First-principles data

| Compound | System | Method | Remark | Result |
|---|---|---|---|---|
| a shorted capacitor of polar (Pca21) Hf0.5Zr0.5O2 (001) between Ta-ended TaN(111) electrodes | 8 cation planes thick, ordered alloy, rock-salt TaN strained to fit the film, abrupt single-domain model, polarization counted from cubic fluorite, with 1/2 O removed and 1/2 F added for each outermost cation at its top interface, at the top electrode | r2SCAN+rVV10 | this method missed its lab check; an electrode reconstructed; includes any change in the interface's bonding | electron barrier change ΔΦn upon polarization switching (away from the electrode minus toward it) -0.37 eV; λ_eff -0.026 Å |
| ferroelectric t-PbZr0.5Ti0.5O3(001) (P4mm) between (001)-oriented nickel plates with no voltage across them | film of 17 cation planes with (Zr,Ti)O2 termination, ordered alloy, fcc Ni strained to match the film, sharp interfaces with a single domain | PBEsol with a finer k-mesh on r2SCAN+rVV10 geometries | the same calculation in r2SCAN+rVV10 missed its lab check; carriers spilled into the film in r2SCAN+rVV10, so barriers and fields reflect a pinned band edge, not the interface; includes any change in the interface's bonding | electron barrier change ΔΦn upon polarization switching (away from the electrode minus toward it) 1.39 eV |
| polar orthorhombic Hf0.5Zr0.5O2(111) thin film (space group Pca2_1) with platinum (111) top and bottom electrodes shorted together | film thickness 8 cation planes, chemically ordered alloy, face-centered cubic platinum strained in-plane to match the film, atomically sharp interfaces, single-domain state, P measured from cubic fluorite | PBEsol on r2SCAN+rVV10 geometries | the same calculation in r2SCAN+rVV10 missed its lab check; an electrode reconstructed; includes any change in the interface's bonding | electron barrier change ΔΦn upon polarization switching (away from the electrode minus toward it) 0.02 eV |
| a shorted capacitor of wurtzite Al0.67Sc0.33N (0001) between Mo(110) electrodes | 8 cation planes thick, ordered alloy with zigzag chains of the rarer cation, bcc Mo strained to fit the film, abrupt single-domain model, with Pt in place of the metal of the electrode's first plane at its top interface, at the top electrode | r2SCAN+rVV10 | this method missed its lab check; an electrode reconstructed; includes any change in the interface's bonding | electron barrier change ΔΦn upon polarization switching (away from the electrode minus toward it) 0.28 eV; λ_eff 0.012 Å |
| a shorted capacitor of tetragonal (P4mm) KNbO3 (001) between Ru-ended RuAl(001) electrodes | 16 cation planes thick, ending in NbO2 below and KO above, CsCl-type RuAl strained to fit the film, abrupt single-domain model, at the top electrode | RPBE on r2SCAN+rVV10 geometries | the same calculation in r2SCAN+rVV10 missed its lab check; the electrode is strained by up to 5.8%; sensitive to the k-mesh; carriers spilled into the film in r2SCAN+rVV10, so barriers and fields reflect a pinned band edge, not the interface; includes any change in the interface's bonding | electron barrier change ΔΦn upon polarization switching (away from the electrode minus toward it) 0.38 eV |
| a shorted capacitor of wurtzite Ga0.67Sc0.33N (0001) between Zr-ended ZrB2(0001) electrodes | 8 cation planes thick, ordered alloy with zigzag chains of the rarer cation, AlB2-type ZrB2 strained to fit the film, single domain | r2SCAN+rVV10 | this method missed its lab check; an interface reacted; carriers spilled into the film in r2SCAN+rVV10, so barriers and fields reflect a pinned band edge, not the interface; includes any change in the interface's bonding | electron barrier change ΔΦn upon polarization switching (away from the electrode minus toward it) -2.00 eV; λ_eff -0.069 Å |
| a shorted capacitor of tetragonal (P4mm) PbZr0.5Ti0.5O3 (001) between Au(001) electrodes | 17 cation planes thick, ending in (Zr,Ti)O2, ordered alloy, fcc Au strained to fit the film, abrupt single-domain model | LDA on r2SCAN+rVV10 geometries | the same calculation in r2SCAN+rVV10 missed its lab check; sensitive to the k-mesh; includes any change in the interface's bonding | electron barrier change ΔΦn upon polarization switching (away from the electrode minus toward it) 1.13 eV |
| polar Pca2_1 Hf0.5Zr0.5O2(001) slab between the O faces of two RuO2(100) electrodes shorted together | 10 cation planes thick, ordered alloy, rutile RuO2 strained to fit the film, abrupt single-domain model, polarization counted from cubic fluorite | r2SCAN+rVV10 | this method missed its lab check; sensitive to spin; includes any change in the interface's bonding | electron barrier change ΔΦn upon polarization switching (away from the electrode minus toward it) 1.63 eV; λ_eff 0.189 Å |
| a shorted capacitor of polar (Pca21) Hf0.5Zr0.5O2 (001) between Mo(110) electrodes | 8 cation planes thick, ordered alloy, bcc Mo strained to fit the film, abrupt single-domain model, polarization counted from cubic fluorite, with Mg in place of all the outermost cations and 1 O removed for each outermost cation at its top interface, at the top electrode | r2SCAN+rVV10 | this method missed its lab check; includes any change in the interface's bonding | electron barrier change ΔΦn upon polarization switching (away from the electrode minus toward it) 0.18 eV; λ_eff 0.016 Å |
| MFM capacitor at V = 0 (film: Pca21 Hf0.5Zr0.5O2 (001), both electrodes: W (110)) | 8 cation planes thick, ordered alloy, bcc W strained to fit the film, abrupt single-domain model, polarization counted from cubic fluorite, with Ta in place of the metal of the electrode's first plane at its top interface, at the bottom electrode | r2SCAN+rVV10 | this method missed its lab check; includes any change in the interface's bonding | electron barrier change ΔΦn upon polarization switching (away from the electrode minus toward it) -0.54 eV; λ_eff -0.041 Å |
| (0001)-oriented wurtzite-type AlN between Ru(0001) electrodes at zero bias | 8 cation planes thick, hcp Ru strained to fit the film, abrupt single-domain model, with 1/3 N removed for each outermost cation at its top interface, at the bottom electrode | r2SCAN+rVV10 | this method missed its lab check; includes any change in the interface's bonding | electron barrier change ΔΦn upon polarization switching (away from the electrode minus toward it) -0.24 eV; λ_eff -0.008 Å |
| capacitor stack at 0 V (film: wurtzite Al0.86Sc0.14N (0001), both electrodes: W-terminated WN (0001)) | monodomain layer 8 cation planes thick, lower-fraction cation ordered into zigzag chains, abrupt junctions, WN (NiAs prototype) strained to be commensurate with the layer | PBEsol on r2SCAN+rVV10 geometries | the same calculation in r2SCAN+rVV10 missed its lab check; includes any change in the interface's bonding | electron barrier change ΔΦn upon polarization switching (away from the electrode minus toward it) -0.70 eV |
| a shorted capacitor of tetragonal (P4mm) PbTiO3 (001) between Pt(001) electrodes | 17 cation planes thick, ending in PbO, fcc Pt strained to fit the film, abrupt single-domain model, with Ba in place of all the outermost cations at its top interface, at the top electrode | PBEsol on r2SCAN+rVV10 geometries | the same calculation in r2SCAN+rVV10 missed its lab check; carriers spilled into the film in r2SCAN+rVV10, so barriers and fields reflect a pinned band edge, not the interface; includes any change in the interface's bonding | electron barrier change ΔΦn upon polarization switching (away from the electrode minus toward it) 1.41 eV |
| polar Pca2_1 Hf0.5Zr0.5O2(001) slab between the Ti faces of two TiN(111) electrodes shorted together | 8 cation planes thick, ordered alloy, rock-salt TiN strained to fit the film, abrupt single-domain model, polarization counted from cubic fluorite, with Ta in place of all the outermost cations and 1/2 O added for each outermost cation at its top interface, at the top electrode | spin-polarized r2SCAN+rVV10 on geometries relaxed without spin | the same calculation in r2SCAN+rVV10 missed its lab check; includes any change in the interface's bonding | electron barrier change ΔΦn upon polarization switching (away from the electrode minus toward it) 0.14 eV |
| MFM capacitor at V = 0 (film: Pca21 ZrO2 (001), both electrodes: W (110)) | 8 cation planes thick, bcc W strained to fit the film, abrupt single-domain model, polarization counted from cubic fluorite, with 1/2 N added for each outermost cation at its top interface, at the top electrode | RPBE on r2SCAN+rVV10 geometries | the same calculation in r2SCAN+rVV10 missed its lab check; includes any change in the interface's bonding | electron barrier change ΔΦn upon polarization switching (away from the electrode minus toward it) -0.01 eV |
| a shorted capacitor of polar (Pca21) Hf0.5Zr0.5O2 (001) between Si-ended CoSi2(001) electrodes | 8 cation planes thick, ordered alloy, fluorite-type CoSi2 strained to fit the film, abrupt single-domain model, polarization counted from cubic fluorite, with 1/2 O added and 1/2 H added for each outermost cation at its top interface, at the top electrode | RPBE on r2SCAN+rVV10 geometries | the same calculation in r2SCAN+rVV10 missed its lab check; the electrode is strained by up to 5.1%; an electrode reconstructed; electrons in the film probably pin an interface's barrier; includes any change in the interface's bonding | electron barrier change ΔΦn upon polarization switching (away from the electrode minus toward it) 1.84 eV |
| shorted capacitor of wurtzite AlN (0001) on Pt(111) and under Ti-ended TiN(111) | 8 cation planes thick, fcc Pt and rock-salt TiN strained to fit the film, abrupt single-domain model, at the bottom electrode | TASK on r2SCAN+rVV10 geometries | the same calculation in r2SCAN+rVV10 missed its lab check; an electrode reconstructed; includes any change in the interface's bonding | electron barrier change ΔΦn upon polarization switching (away from the electrode minus toward it) -0.05 eV |
| TiC(110)/Pca2_1-Hf0.5Zr0.5O2(001)/TiC(110) heterostructure under short-circuit boundary conditions | 8 cation planes thick, ordered alloy, rock-salt TiC strained to fit the film, single domain, polarization counted from cubic fluorite | LDA on r2SCAN+rVV10 geometries | the same calculation in r2SCAN+rVV10 missed its lab check; an electrode reconstructed; an interface reacted; includes any change in the interface's bonding | electron barrier change ΔΦn upon polarization switching (away from the electrode minus toward it) 0.51 eV |
| a shorted capacitor of polar (Pca21) HfO2 (111) between Ru(0001) electrodes | 6 cation planes thick, hcp Ru strained to fit the film, abrupt single-domain model, polarization counted from cubic fluorite, with 1/2 O removed for each outermost cation at its top interface, at the bottom electrode | LDA on r2SCAN+rVV10 geometries | the same calculation in r2SCAN+rVV10 missed its lab check; includes any change in the interface's bonding | electron barrier change ΔΦn upon polarization switching (away from the electrode minus toward it) -0.28 eV |
| a shorted capacitor of polar (Pca21) ZrO2 (001) between Al(111) electrodes | 8 cation planes thick, fcc Al strained to fit the film, abrupt single-domain model, polarization counted from cubic fluorite | r2SCAN+rVV10 | this method missed its lab check; the electrode is strained by up to 6.5%; includes any change in the interface's bonding | electron barrier change ΔΦn upon polarization switching (away from the electrode minus toward it) -0.23 eV; λ_eff -0.017 Å |
| parallel-plate capacitor of wurtzite-type Al0.86Sc0.14N(0001) with both Ta(111) plates grounded | 8-cation-layer monodomain film, minority cations ordered in zigzag chains, sharp interfaces, bcc Ta electrodes strained to the film lattice | TASK on r2SCAN+rVV10 geometries | the same calculation in r2SCAN+rVV10 missed its lab check; an electrode reconstructed; includes any change in the interface's bonding | electron barrier change ΔΦn upon polarization switching (away from the electrode minus toward it) 0.02 eV |
| hexagonal wurtzite Ga0.67Sc0.33N(0001) slab between the Si-terminated (111) surfaces of two NiSi2 electrodes shorted together | 8-cation-plane film, zigzag-chain ordered alloy, fluorite NiSi2 electrodes strained in-plane to match the film, sharp interfaces, single domain | r2SCAN+rVV10 | this method missed its lab check; includes any change in the interface's bonding | electron barrier change ΔΦn upon polarization switching (away from the electrode minus toward it) 0.04 eV; λ_eff 0.002 Å |
| short-circuited SrRuO3/PbTiO3/SrRuO3 (001) capacitor with a tetragonal P4mm film and RuO2-terminated electrodes | 17 cation planes thick, ending in PbO, cubic perovskite SrRuO3 strained to fit the film, abrupt single-domain model, with Ca in place of all the outermost cations at its top interface, at the bottom electrode | RPBE on r2SCAN+rVV10 geometries | the same calculation in r2SCAN+rVV10 missed its lab check; sensitive to spin; a band edge is near the Fermi level in r2SCAN+rVV10, so carriers may spill into the film; includes any change in the interface's bonding | electron barrier change ΔΦn upon polarization switching (away from the electrode minus toward it) 1.09 eV |
| hexagonal wurtzite Al0.67Sc0.33N(0001) slab between the Ti-terminated (111) surfaces of two TiN electrodes shorted together | 8 cation planes thick, ordered alloy with zigzag chains of the rarer cation, rock-salt TiN strained to fit the film, abrupt single-domain model, with Al in place of all the outermost cations at its top interface, at the top electrode | LDA on r2SCAN+rVV10 geometries | the same calculation in r2SCAN+rVV10 missed its lab check; the electrode is strained by up to 5.6%; includes any change in the interface's bonding | electron barrier change ΔΦn upon polarization switching (away from the electrode minus toward it) -0.87 eV |
| parallel-plate capacitor of wurtzite-type Al0.86Sc0.14N(0001) with both Ir(111) plates grounded | thickness 8 cation planes, cation-ordered alloy (zigzag chains of the less abundant cation), fcc-Ir strained in plane to the ferroelectric, atomically sharp interfaces, monodomain | PBEsol with a finer k-mesh on r2SCAN+rVV10 geometries | the same calculation in r2SCAN+rVV10 missed its lab check; includes any change in the interface's bonding | electron barrier change ΔΦn upon polarization switching (away from the electrode minus toward it) -0.29 eV |
| a shorted capacitor of wurtzite ZnO (0001) between N-ended WN(0001) electrodes | 8 cation planes thick, NiAs-type WN strained to fit the film, abrupt single-domain model | PBEsol with a finer k-mesh on r2SCAN+rVV10 geometries | the same calculation in r2SCAN+rVV10 missed its lab check; an electrode reconstructed; a band edge is near the Fermi level in r2SCAN+rVV10, so carriers may spill into the film; includes any change in the interface's bonding | electron barrier change ΔΦn upon polarization switching (away from the electrode minus toward it) -0.27 eV |
| a shorted capacitor of tetragonal (P4mm) PbZr0.5Ti0.5O3 (001) between Cr(001) electrodes | 16 cation planes thick, ending in (Zr,Ti)O2 below and PbO above, ordered alloy, bcc Cr strained to fit the film, abrupt single-domain model, at the top electrode | r2SCAN+rVV10 | this method missed its lab check; sensitive to spin; carriers spilled into the film in r2SCAN+rVV10, so barriers and fields reflect a pinned band edge, not the interface; electrons in the film probably pin an interface's barrier; includes any change in the interface's bonding | electron barrier change ΔΦn upon polarization switching (away from the electrode minus toward it) -0.21 eV |